When AB-type thermal ALD of Rh on Rh(100) (A = CpRh(CO)2, B = N2H4) (doses: 10 Pa for 2 s then 100 Pa for 10 s, with 5 s purges) is calculated with a mean-field microkinetic model on rev-vdW-DF2 (worse than guessing on published processes) (remark: this model missed its lab check; the precursor already loosens a ligand as it lands; the model has no sink for the precursor's carbon, so any that stays limits growth; no growth of Rh, with solid C favoured; that may be false, as this functional puts deposition too far uphill; not yet steady), the net Rh atom uptake per ALD cycle at 100 °C is 0.066 atoms/nm².